Calculations on P42/nmc-phase Hf0.5Zr0.5O2 with 6.25% La and 3.12% Ce cation substitution, compensated by vacancies on 1.56% of the O sites (zero pressure, one Zr15Hf14La2CeO63 SQS) with r2SCAN+rVV10 yield an average Bader charge of La of 2.15 e, an average Bader charge of Hf of 2.73 e, an average Bader charge of Zr of 2.70 e, an average Bader charge of Ce of 2.39 e and an average Bader charge of O of -1.35 e. Calculations on m-ZrO2 (space group P21/c) with substitutional La at 3.12% of cation sites and Cl at 1.56% of anion sites (zero pressure, one Zr31LaO63Cl SQS) with r2SCAN+rVV10 yield an average Bader charge of La of 2.13 e, an average Bader charge of Zr of 2.68 e, an average Bader charge of O of -1.34 e and an average Bader charge of Cl of -0.71 e. With r2SCAN+rVV10, we obtain for antipolar orthorhombic Hf0.5Zr0.5O2 (Pbca) with 12.5 cat.% La, 6.25 cat.% Ti and charge-compensating oxygen vacancies (3.12% of O sites) (zero pressure, one Hf13Zr13La4Ti2O62 SQS) an average Bader charge of La of 2.15 e, an average Bader charge of Hf of 2.72 e, an average Bader charge of Zr of 2.68 e, an average Bader charge of Ti of 2.31 e and an average Bader charge of O of -1.34 e. With r2SCAN+rVV10, we obtain for tetragonal (P42/nmc) Hf0.5Zr0.5O2:La with La at a cation-site fraction of 6.25% and compensating V_O at an O-site fraction of 1.56% (polar-phase (111) in-plane lattice, ε∥ = +3%, this phase in its lowest-energy epitaxial orientation, single quasirandom Hf15Zr15La2O63 supercell) (remark: the tetragonal cell is distorted, and is tetragonal only on average) an average Bader charge of La of 2.15 e, an average Bader charge of Hf of 2.72 e, an average Bader charge of Zr of 2.69 e and an average Bader charge of O of -1.36 e.